r2SCAN+rVV10//rev-vdW-DF2 run on CoCl adsorbed on the Si-terminated CoSi2(111) surface pre-covered by 6.3 I nm⁻², slab area 1.12 × 10⁻¹⁴ cm² per cell (remark: the same calculation in rev-vdW-DF2 missed its lab check on clean surfaces; the layer has a lower arrangement that the search missed) finished: E_f [reference phases: Co(s), HCl(g), H2(g)] = -0.73 eV, ΔΔE_ads vs. clean surface (positive = weaker binding) = 0.32 eV
HSE06 run on interstitial H in non-crystalline In-Sc oxide of metal ratio In:Sc = 5:1, site-averaged, E_F at the CBM, relative to ½H2 (remark: a learned potential made the glass; not checked against measurements) finished: defect formation energy, q = +1 = -0.85 eV, formation energy of the defect with charge -1 (non-hydride configurations excluded at charge -1) = 1.17 eV
optB88-vdW//rev-vdW-DF2 run on CH2CCHCO on Al/Ru-terminated RuAl(110) (remark: the same calculation in rev-vdW-DF2 missed its lab check) finished: formation energy (gas-phase references: CH4, H2O, H2) = 4.31 eV
HISS run on substitutional Al on an Hf site near the amorphous HfO2/amorphous Al2O3 interface, 5.5 Å into the amorphous HfO2 from interface 2, at a site bonded to 6 O, Fermi level at the VBM of amorphous HfO2, against fcc Al and hcp Hf (remark: one site in one model; a hybrid's energy for a metal is a doubtful reference; not checked against measurements) finished: formation energy (q = +1) = 2.67 eV, formation energy (q = 0) = 4.66 eV, formation energy (q = -1) = 5.88 eV
HSE06 run on O-vacancy defect near the interface of an amorphous HfO2 film on amorphous In2O3, z = 4.1 Å into a-HfO2 (z = 0 at interface 1), bonding neighbors: 4 Hf, E_F = 0 at the a-In2O3 VBM, O2 molecules as chemical potential reference (remark: one site in one model; not checked against measurements) finished: formation energy (q = 0) = 6.16 eV
rev-vdW-DF2 run on adsorbed NH2NH on Ru(10-15) bearing 1.2 preadsorbed 2,4-dimethylpentadienyl (dmpd) groups per nm², 1.69 nm² cell, dmpd: 2,4-dimethylpentadienyl (remark: this method missed its lab check on clean surfaces) finished: ΔE_f [NH3(g)/H2(g) reference] = 0.23 eV
HSE06 run on near-interface N vacancy in SiO2/Si3N4, z = 1.1 Å into a-SiO2 (z = 0 at interface 1), bonding neighbors: 3 Si, E_F = 0 at the a-Si3N4 VBM, N2 molecules as chemical potential reference (remark: one site in one model; the defect moves or rebonds away from this site; its rebonding leaves an atom further out short of a bond; not converged with the cell's size; not checked against measurements) finished: formation energy (q = 0) = 2.63 eV
optB88-vdW//rev-vdW-DF2 run on SiH2CH3 adsorbed on Si-terminated Mo3Si(110) with 17.7 × 10¹⁴ atoms/cm² of predeposited Si, slab area 1.35 × 10⁻¹⁴ cm² per cell (remark: the same calculation in rev-vdW-DF2 missed its lab check on clean surfaces; the search may have missed a lower arrangement of the layer) finished: formation energy (gas-phase references: CH4, SiH4, H2) = -0.39 eV, ΔΔE_ads vs. clean surface (positive = weaker binding) = 0.50 eV
HSE06 (relaxed in HSE06) run on Cl interstitial in amorphous In-Ga-Zn-O (In:Ga:Zn = 2:2:1), at a site where it rests at charge -1 as a chloride ion, with Cl bonded to In at 2.54 Å, Fermi level at the conduction band minimum, against ½Cl2 (remark: a learned potential made the glass; not checked against measurements; one site in one model; includes a lasting rearrangement of the glass) finished: defect formation energy, q = -1 = -1.48 eV
HISS run on substitutional Hf on an Ga site near the amorphous HfO2/amorphous InGa3Zn2O8 interface, 0.7 Å into the amorphous InGa3Zn2O8 from interface 2, at a site bonded to 4 O, Fermi level at the VBM of amorphous InGa3Zn2O8, against hcp Hf and α-Ga (remark: one site in one model; a hybrid's energy for a metal is a doubtful reference; not checked against measurements) finished: formation energy (q = +1) = -7.43 eV
HSE06 run on interstitial H in amorphous Sn-Zn oxide (Sn:Zn = 1:1), mean over sites, Fermi level at the conduction band minimum, against ½H2 (remark: a learned potential made the glass; not checked against measurements) finished: defect formation energy, q = +1 = -0.91 eV, formation energy of the defect with charge -1 (non-hydride configurations excluded at charge -1) = 1.24 eV
HISS run on interstitial O in amorphous In-Ga-Zn oxide (In:Ga:Zn = 2:1:3), at a site where it rests at charge 0 as a peroxide ion, with O bonded to Zn at 2.01 Å, Ga at 2.13 Å, Zn at 2.39 Å, and O bonded to Zn at 1.98 Å, Zn at 2.09 Å, In at 2.50 Å, Fermi level at the conduction band minimum, against ½O2 (remark: a learned potential made the glass; not checked against measurements, and a related check on crystals missed; one site in one model) finished: defect formation energy, q = 0 = 0.48 eV